DFT results

We ran revPBE on intermetallic NbRh<sub>3</sub> (space group Pm-3m) and found that its bulk elastic modulus is 248 GPa.